Simulation summary

Compound	Space group	Case	Theory	Remark	Result
amorphous InGaZnO_x (In/Ga/Zn molar ratio 1/4/1)	-	Ga atom (neighbours O at 1.82, 1.87 and 1.94 Å; H at 1.57 Å; nearest metal Ga at 3.14 Å; 1.57 Å from the defect) at an O vacancy holding two H (charge +2; as one H on metal and a hydroxyl; the missing O was bonded to 2 Ga and 1 Zn; nearest metals Ga at 1.9 Å, Ga at 2.2 Å, Zn at 2.6 Å, Ga at 3.0 Å and Ga at 3.6 Å)	r²SCAN ΔSCF	not checked against measurements; a learned potential made the glass; without the cell's charged background, about 0.2 eV higher per unit of positive charge	Ga 2p core-level binding energy shift relative to the Ga average in the defect-free film 0.44 eV
alpha-AlF₃ (011̄2) slab with one surplus AlF₃ formula unit on the surface	-	ligand transfer F* + TiCl4 → Cl* + TiFCl3, which hands Cl to the added Al atom (originally bonded to 5 F; already with 1 Cl in place of as many F), 1.92 nm² cell	rev-vdW-DF2//r²SCAN+rVV10	r2SCAN+rVV10 missed its lab check on barriers; a higher saddle may lie on the way; a lower path may exist; the barrier may be largely the molecule's release from another site	E_a from the adsorbed state 1.48 eV; energy of the TS referenced to the separated reactants 0.22 eV; reverse barrier height referenced to the adsorbed products 1.44 eV; max_(i<j) (E_j − E_i) along the reaction path, including desorption 1.56 eV
Ge₀.₈₇₅Sn₀.₁₂₅(001)-(2×1) with H background coverage around the reaction site, fully strained to Ge (−1.9%)	-	reaction SiH2Cl2(g) → SiH2Cl* + Cl* (dissociative adsorption) at the two atoms of one dimer (bare Ge and bare Ge), 2.56 nm² cell	r²SCAN+rVV10	one random arrangement of the alloy	zero-point energy correction to the activation energy from the adsorbed state -0.01 eV; ZPE contribution to the saddle-point energy relative to the separated reactants 0.01 eV; ZPE contribution to the adsorption energy of the precursor state before reaction 0.01 eV; ΔZPE of reaction (separated reactants → product) 0.01 eV
loss of one H atom from adsorbed NH₃ to the Ir(211) surface, leaving NH₂* and H*, at a NH precoverage of 9.1 per nm²	-	1.09 nm² cell	harmonic transition-state theory on optB88-vdW//rev-vdW-DF2	the same calculation in rev-vdW-DF2 missed its lab check on clean surfaces' barriers; the layer rearranges into a higher form than its reference, and a lower one may exist	log₁₀(k_−1/s⁻¹), reverse step, per site with θ = 1 for each reacting adsorbate, T = 300 °C 5.8
thermal ALD of Mo3Si on Si-terminated Mo3Si(110) from Mo((CH3)3CN)2(N(CH3)2)2, then Si3H8	-	doses: 10 Pa for 2 s then 100 Pa for 10 s, with 5 s purges	a mean-field microkinetic model on rev-vdW-DF2 (worse than guessing on published processes)	this model missed its lab check; growth from the precursor alone may be false; the model has no sink for the precursor's carbon, so any that stays limits growth; saturation is unsure, as dense layers rebuild the surface; no growth of Mo3Si, with solid Si3N4 favoured; that may be false, as this functional puts deposition too far uphill	net growth per cycle (GPC) of Mo at 200 °C 0.0054 atoms/nm²; net growth per cycle (GPC) of Si at 200 °C 0.011 atoms/nm²
the reaction Zr(CH3C(CH2)CH3)Cp2Cl* → ZrCp2Cl* + CH3C(CH2)CH3* on Al-terminated D023-ZrAl3(110)	-	-	r²SCAN+rVV10//rev-vdW-DF2	this method puts whole depositions too far uphill	surface reaction energy ΔE, each adsorbate in its own cell -0.53 eV
initially bare Si(100), with buckled dimers (p(2×2)), after adding 10.2 Cl per nm²	-	one impact of a neutral 25 eV Xe atom, incident along the normal, aimed at a point 0.1 Å from the highest Si atom, on a line that passes 1.85 Å from Cl 1.0 Å above the top and 0.10 Å from Si at the top, slab at 0 K, depths below the host's highest atom, negative above it	r²SCAN molecular dynamics	one trajectory, not a mean	instantaneous slab kinetic energy (t = 531.8 fs) 6.80 eV; instantaneous slab kinetic energy (t = 573.8 fs) 7.27 eV
hydroxylated (1̄11) surface of monoclinic HfO₂ with 2.3 terminal OH/nm² and 2.3 bridging OH/nm²	-	band of the antisymmetric Hf-O stretch of O bonded to two Hf (one mode per cell) at the reacting site before the step (O)2HfCl2* + H2O → (O)2HfCl(OH)* + HCl (earlier: HfCl4 binds at O-H and loses Cl as HCl, then the grafted group loses Cl as HCl to another O-H), 1.3 nm² cell	r²SCAN+rVV10	-	average bond length for the stretching mode 1.920 Å; bond-projected interatomic force constant in Cartesian coordinates 21.0 eV/Å²
reaction Ti(CH3)2Cp2(g) → TiC(s) + 7 C(s) + 4 CH4(g)	-	-	RPBE//rev-vdW-DF2	this method missed its lab check, putting depositions too far uphill	reaction energy (electronic) -4.68 eV; Gibbs reaction energy at 200 °C, all gases at 1 bar each -6.46 eV; Gibbs reaction energy at 300 °C, all gases at 1 bar each -6.79 eV; Gibbs reaction energy at 400 °C, all gases at 1 bar each -7.11 eV
orthorhombic HfAl intermetallic	Cmcm, #63	aluminum vacancy adjacent to a nitrogen interstitial defect, in a hole beside the vacant site	PBEsol	not checked against measurements; a lower pair with a displaced host atom isn't counted	formation energy relative to the most stable N site in the extreme Hf-rich limit, where a native defect has zero formation energy 1.04 eV; formation energy relative to the most stable N site in the extreme Al-rich limit, where a native defect has zero formation energy 2.20 eV; E_f − E_f,min for N sites at mid-range chemical potentials 1.62 eV
bare tetragonal SrTiO3(001), TiO2-ended	-	ordered monolayer of the amine C6H7N (R-NH2 → RNH2*, R = phenyl)	r²SCAN+rVV10 on rev-vdW-DF2 geometries	not checked against measurements; a small difference, which magnifies errors	ΔE_rxn per additional molecule for a coverage change from 2.20 to 3.30 nm⁻² (exothermic if negative) -1.5 eV
the gas-phase protolysis HfI4 + HN(CH3)2 → Hf(N(CH3)2)I3 + HI	-	-	PBE0-D3(BJ)//ωB97X-D3(BJ)	the same calculation in ωB97M-V missed its lab check on transition metals' reaction enthalpies	H(products) − H(reactants) at 298 K 45.5 kJ/mol
reactant complex of the gas-phase ligand exchange Cu(acac)2 + SiH(CH3)3 → CuH(acac) + Si(CH3)3(OC(CH3)(CHC(CH3)(O)))	-	doublet; acac: acetylacetonate	PBE0-D3(BJ)//ωB97X-D3(BJ)	not checked against measurements	H − H(separated reactants) at 298 K -24.3 kJ/mol
amorphous indium zinc oxide with an atomic In:Zn ratio of 5:1	-	11 non-hydroxyl O atoms (those within 4 Å of the defect) at interstitial H (charge +1; as a hydroxyl; nearest metals Zn at 2.4 Å, In at 2.6 Å, In at 2.7 Å, In at 3.0 Å and In at 3.1 Å)	r²SCAN	not checked against measurements; a learned potential made the glass; without the cell's charged background, about 0.2 eV higher per unit of positive charge	initial-state ⟨E_B(defect) − E_B(no defect)⟩ for the O 1s level of the same atoms 0.15 eV
gas-phase abstraction TaH3Cp2 + Cl → TaH2Cp2 + HCl	-	-	ωB97X-D3(BJ)	-	entropy change of the reaction at 298 K and 1 bar 29.4 J/(mol K); zero-point vibrational energy contribution to the heat of reaction -8.0 kJ/mol
trigonal Ni₂Al₃ intermetallic	P3̄m1, #164	vacancy-mediated antimony diffusion, starting from Sb on Ni's site and a vacancy of Ni, whose lowest pair has Sb moved to Al's site, rich limits set by the pure elements or spontaneous vacancies, ignoring other compounds	RPBE on r²SCAN geometries	the same calculation in r2SCAN missed its lab check; may not be converged with the cell's size; an upper bound; diffusion in real samples may be far faster	E_a for diffusion, equilibrium c_v, Ni-rich 2.96 eV; E_a for diffusion, equilibrium c_v, Al-rich 1.47 eV
m-ZrO₂	-	silicon replacing zirconium adjacent to germanium replacing zirconium, charge -1, spin 1/2, about C1 symmetry, nucleus: Si with 4 O at 1.65 to 1.71 Å, part of the defect, 3.95 Å from the atom with the most spin	DD-PBE0 on HSE06 geometries	this charge is never the stable one	spin density integrated over the atom's Voronoi cell 0.002 electrons
Hf₀.₇₅Zr₀.₂₅O₂ (polar orthorhombic Pca2₁) doped with Ga on 6.25% of the cation sublattice and charge-balanced by vacancies on 1.56% of O sites	-	stress-free, one quasi-random Hf23Zr7Ga2O63 cell, uniform polarization reversal through the tetragonal structure	PBEsol	not checked against measurements; the tetragonal structure is distorted	energy barrier for polarization reversal 48.5 meV per formula unit; E_reversed − E_initial (dopants fixed in place) 32.1 meV per formula unit; half the switched polarization along c 46.3 μC/cm²
θ-Al₂O₃	-	silicon replacing aluminum adjacent to gallium replacing aluminum, charge 0, spin 1/2, on the Al site with 4 O at a mean 1.77 Å and the Al site with 4 O at a mean 1.77 Å, about C1 symmetry, nucleus: O with 1 Ga at 1.90 Å and 3 Al at 1.91 to 1.94 Å, 3.37 Å from the atom with the most spin	HSE06	this charge is never the stable one	a_iso(¹⁷O) -81.0 MHz; anisotropic ¹⁷O hyperfine coupling constant b (A∥ = a + 2b) -8.30 MHz; e²qQ/h for ¹⁷O -1.73 MHz; asymmetry parameter η 0.20; spin density integrated over the atom's Voronoi cell 0.059 electrons; s-orbital spin population in the atom's PAW sphere 0.009 electrons
Mo	Im3̄m, #229	ordered alloy formed by replacing 1 out of every 16 Mo atoms with Ge, neutral Mo15Ge cell of symmetry Pm-3m, in tension along [100], other stresses relaxed	r²SCAN	-	bond length d of the most stretched Mo–Mo pair at a tensile strain of 0% 3.169 Å; bond length d of the most stretched Mo–Mo pair at a tensile strain of 1% 3.203 Å; bond length d of the most stretched Mo–Mo pair at a tensile strain of 2.5% 3.254 Å; bond length d of the most stretched Mo–Mo pair at a tensile strain of 5% 3.339 Å; bond length d of the most stretched Mo–Mo pair at a tensile strain of 7.5% 3.425 Å; bond length d of the most stretched Mo–Mo pair at a tensile strain of 10% 3.509 Å
amorphous InGaZnO_x (In/Ga/Zn molar ratio 5/1/3)	-	Zn atom (bonded to 4 O; 2.97 Å from the defect) at an O vacancy holding one H (charge -1; as H on metal; the missing O was bonded to 2 In and 2 Zn; nearest metals In at 1.7 Å, In at 2.0 Å, Zn at 2.3 Å, Zn at 2.9 Å and Ga at 3.6 Å)	r²SCAN	such values missed their lab check; a learned potential made the glass; it may ionize in a larger cell; metals trap two of the electrons, and in HSE06 such forms are almost never as stable as charge +1	QCC C_Q for Zn-67 -24.6 MHz; electric field gradient asymmetry parameter 0.54
the gas-phase protolysis MoCp2Cl2 + CH3OH → Mo(CH3O)CpCl2 + CpH	-	-	ωB97M-V//ωB97X-D3(BJ)	this method missed its lab check on activation energies	activation enthalpy at 298 K relative to the separated reactants on the triplet surface 101.3 kJ/mol
rhodium interstitial in amorphous Nb₂O₅	-	mean over cells' lowest sites	PBEsol on r²SCAN geometries	not checked against measurements; a learned potential made the glass	transition level ε(+3/+1) measured from the VBM 1.83 eV; transition level ε(+1/−1) measured from the VBM 2.44 eV
gaseous Te(OMe)	-	name: methoxotellurium	binary-encounter-Bethe (BEB) theory on G0W0 levels//ωB97X-D3(BJ)	not checked against measurements	⟨σ_ion v⟩ for Maxwellian electrons at kT_e = 2 eV 7e-16 m³/s; ⟨σ_ion v⟩ for Maxwellian electrons at kT_e = 3 eV 4.1e-15 m³/s; ⟨σ_ion v⟩ for Maxwellian electrons at kT_e = 5 eV 2e-14 m³/s; ⟨σ_ion v⟩ for Maxwellian electrons at kT_e = 10 eV 8.6e-14 m³/s